[r2SCAN] trigonal La2Pd6Zn (P-3m1): formation energy from the elements = -0.8 eV/atom
[r²SCAN+rVV10] Ti7Sn4 (C2/m) (remark: the magnetic order is undecided): highest magnetic moment on any atom = 1.23 μB, magnetisation μ0M = 0.06 T, absolute value of the spin polarization at EF = 3 %
[r2SCAN] orthorhombic MoN2Zr(111) surface (Pnma): electron work function = 3.6 eV
[r2SCAN] monoclinic Co13In5Sc36 (C2/m): shear modulus = 40 GPa, E = 101 GPa
[r2SCAN] monoclinic Mn3Pd7(111) surface (C2/m): γ_surf = 1.8 J/m²
[HSE06, as a correction to r²SCAN+rVV10] rhombohedral As2Ge3Te6(0001) surface (R-3m): HSE06 ionization potential = 4.43 eV, HSE06 electron affinity = 4.10 eV
[r2SCAN] triclinic AlGd7Ni8O16 (P-1): formation energy from the elements = -2.3 eV/atom
[HSE06] triclinic Bi4Cu3NaO32W8 (P-1): calculated E_gap with SO coupling = 1.98 eV, mass density = 7.80 g cm⁻³, formation energy with respect to competing phases = 23 meV atom⁻¹
[r2SCAN] orthorhombic Mo7O48Sc16W(010) surface (Fmmm): γ_surf = 0.9 J/m²
[r2SCAN] YInS3 (P212121): mass density = 4.51 g cm⁻³, formation energy with respect to competing phases = 52 meV atom⁻¹, atomization energy per atom = 4.60 eV/atom
[DD-RSH-CAM with spin-orbit coupling] tetragonal AgGaTe2 (I-42d): calculated energy band gap = 1.3 eV [lab value: band gap 1.31 eV (chalcopyrite, 300 K, direct)]
[r²SCAN+rVV10] monoclinic Cu2Te3Zr (C2/m): elongation of the equilibrium crystal shape = 1.37, equilibrium morphology flatness = 1.48, proportion of the equilibrium particle surface occupied by the dominant facet type = 35 %, surface energy weighted by Wulff facet area fractions = 0.464 J/m², ΔEf (5 nm particle) = -0.494 eV/atom, sphericity of the Wulff shape = 0.85
[an optimally tuned hybrid (PBE-based)] orthorhombic CsCuSe (Pmma): tuned short-range Fock exchange fraction α = 36.8 %, Wannier spread Ω of the orbital used for tuning = 2.95 Å²
[RPBE] half-Heusler MgCuSb (F-43m), (110) surface: DFT-RPBE adsorption energy E_ads of Cl = -1.583 eV
[r2SCAN] tetragonal Cr2GeO6 (P4_2/mnm): formation energy from the elements = -2.0 eV/atom
[the study of adsorption in HSE06 (starting from r²SCAN+rVV10's structures)] monoclinic Mo2S3Se(001) surface (P2_1/m), slab: large: hybrid-DFT (HSE06) adsorption energy for *H = 1.66 eV